Simulation summary

Formula, Space group, Theory, Remark, Alloy formation enthalpy from the I41/amd parent compounds LaAsO4 and ScAsO4 [meV/atom]
LaScAs2O8, I-4m2, r2SCAN meta-GGA, doubtful: it includes the strain energy of another functional's geometry, 72.06